Crystal & Space group & Case & Theory & Result \\
\hline
InZr$_5$(010) surface & Cmmm, #65 & 20.4 Å thick & HISS & work function Φ 3.75 eV \\
Zn$_2$CdS$_2$Se(10$\bar{1}$0) surface & P6$_3$mc, #186 & 6.8 Å thick & SevenNet-l3i5 (machine-learned potential) & surface energy σ 0.29 J/m² \\
Ir$_3$Ca$_5$S$_4$O$_8$ & Amm2, #38 & - & PBEsol & ⟨d$_{NN}$⟩ 2.161 Å; a 3.286 Å \\
Ir2AuZn4 & Cmmm & - & vdW-DF-C09 & electronic DOS in a window of about ±0.4 eV centered on the Fermi energy 0.299 states/eV per atom \\